| Compound | Symmetry | System | Theory | Calculated energy band gap [eV] |
|---|---|---|---|---|
| C12H10Cl2ZnN2O4 | P-1, triclinic | uniaxially strained by +1.5% along [100] | DD-PBE0 | 5.32 |